Calculated properties

Al segregated to the coincidence interface between Ru(0001) and Si-terminated 3C-SiC(111), on the most loosely packed Ru site, 0.76 nm²/solute, 4:3 matched surface cells, rotated 30°, SiC strained by 1.4%/1.4% by r2SCAN meta-GGA (remark: not checked against measurements; an idealized interface, with no sites tried inside the SiC) → segregation energy ΔE_seg from a bulk Ru substitutional site (negative if bound) -0.60 eV